Calculations on Ba_Hf–Cu_i in monoclinic hafnium oxide [P21/c] (charge -1, atom: O with 2 Hf at 1.99 to 2.11 Å, 1 Cu at 2.04 Å and 1 Ba at 2.46 Å, 2.0 Å from the defect) with r2SCAN yield a Bader charge of O (ground state) of -1.27 e and a change in the Bader charge of O (from the perfect crystal) of 0.03 e.